K<sub>2</sub>SiOTe<sub>2</sub> (space group No. 4) was studied in DFT-HSE06, where its calculated energy gap equals 3.3 eV.
Sn<sub>3</sub>OS<sub>2</sub> (space group No. 63) was studied in r²SCAN+rVV10, where its electron effective mass equals 0.38 m_e.
K<sub>6</sub>CdO<sub>4</sub> (space group No. 186) was studied in an optimally tuned hybrid (PBE-based, with a spin-orbit correction), where its calculated E<sub>g</sub>,dir − E<sub>g</sub>,fund (OT hybrid functional) equals 0.01 eV.
Mo<sub>3</sub>Sb<sub>4</sub>Te<sub>2</sub>S<sub>6</sub> (space group No. 187) (wavelength: 633, thickness: 10) was studied in PBEsol, from the optical spectrum, where its Drude plasma frequency equals 6.53 eV.